Calculations on GaGeTe (R-3m) with DD-r2SCANH with spin-orbit coupling yield a calculated band gap of 0.86 eV.
With an optimally tuned hybrid, we obtain for monoclinic N3H (Cc) a calculated band gap of 7.66 eV.
With r2SCAN, we obtain for hexagonal CaNi2Zn3 (P6/mmm) a calculated band gap of 0.00 eV.
With r2SCAN, we obtain for tetragonal LiMgBN2 (I-4m2) a calculated band gap of 2.98 eV.
Calculations on rhombohedral CaGa2I6 (R3) with HSE06 yield a calculated band gap of 3.32 eV.
With HSE06, we obtain for monoclinic YMo2SbO9 (C2/c) a calculated band gap of 4.17 eV.
Calculations on rhombohedral CaBiO3 (R3) with HSE06 yield a calculated band gap of 2.82 eV.
With DD-RSH-CAM with spin-orbit coupling, we obtain for triclinic BaBS3 (P1) a calculated band gap of 3.33 eV.
Calculations on K3V3O8 (P-3m1) with HSE06 yield a calculated band gap of 2.77 eV.
Calculations on ferroelectric LiNbO3 (R3c) with DD-r2SCANH with spin-orbit coupling yield a calculated band gap of 5.68 eV. When it is measured, the optical gap is 3.72 eV (single crystal, undoped).
Calculations on rhombohedral CdAlSbS (R3m) with r2SCAN yield a calculated band gap of 0.67 eV.
With HSE06+D3, we obtain for orthorhombic (CH3NH3)2HgI4 (Cmce) a calculated band gap of 1.80 eV.